MGGAC run on InGaAl2P4 in Amm2, orthorhombic finished: theoretical direct band gap = 2.277 eV
HSE06 run on Be2CdZnTe4 in P3m1, trigonal finished: theoretical direct band gap = 2.262 eV